| compound | space group | system | functional | V/N [Å^3/atom] |
|---|---|---|---|---|
| triclinic AlTlZnSe₃Te | P1 | biaxially strained by -1.5% in the (001) plane | HSE06 | 28 |
| Ti4RuPd | P4/mmm | - | PET-MAD-S 1.6 (machine-learned potential) | 16 |